Computed values

crystal  symmetry  functional  result
AgCuSn2  #156  DFT-PBEsol  lowest optical phonon at the zone centre (negative if imaginary) 31.63 cm⁻¹
AgAuNi2F6  #63  PBE+U  volume 12.7 Å³ per atom